First-principles data

We ran r²SCAN on HSE06 geometries on the hafnium-hydrogen pair (Hf<sub>Al</sub>–H<sub>i</sub>) in θ-aluminium oxide (charge -1, spin 1/2, on the Al site with 6 O at a mean 1.93 Å, about Cs symmetry, nucleus: O with 3 Al at 1.86 to 1.94 Å and 1 Hf at 2.10 Å, 2.1 Å from the atom with the most spin) and found that its quadrupole coupling eQVzz/h of ¹⁷O is 1.66 MHz and its net spin on the atom (in its Voronoi cell) is 0.093 electrons. We ran r²SCAN on HSE06 geometries on the carbon-fluorine pair (C<sub>O</sub>–F<sub>O</sub>) in ferroelectric orthorhombic hafnium dioxide (charge 0, spin 1/2, on the O site with 3 Hf at a mean 2.10 Å and the O site with 4 Hf at a mean 2.18 Å, about C1 symmetry, nucleus: O with 4 Hf at 2.12 to 2.25 Å, 2.56 Å from the atom with the most spin) (remark: this charge is never the stable one; the electron may be partly the host's own) and found that its quadrupole coupling eQVzz/h of ¹⁷O is -1.14 MHz and its net spin on the atom (in its Voronoi cell) is 0.060 electrons. We ran DD-PBE0 on HSE06 geometries on Ca on Y's site next to Hf on Y's site in cubic Y2O3 (Ia-3) (charge +1, spin 1/2, on the Y site with 6 O at a mean 2.28 Å and the Y site with 6 O at a mean 2.28 Å, about C1 symmetry, nucleus: O with 4 Y at 2.25 to 2.33 Å, 2.85 Å from the atom with the most spin) (remark: the sign means little, as η is near 1) and found that its quadrupole coupling eQVzz/h of ¹⁷O is 0.84 MHz. When the lanthanum-silicon pair (La<sub>Hf</sub>–Si<sub>Hf</sub>) in HZO (Pc) (polar orthorhombic phase, Hf and Zr in alternate (001) planes, charge 0, spin 1/2, about C1 symmetry, nucleus: O with 1 Si at 1.69 Å, 1 Zr at 2.26 Å and 1 La at 2.61 Å, 2.09 Å from the atom with the most spin) is calculated with r²SCAN on HSE06 geometries (remark: a lower, rearranged state exists), the quadrupole coupling eQVzz/h of ¹⁷O is 6.02 MHz and the net spin on the atom (in its Voronoi cell) is 0.311 electrons.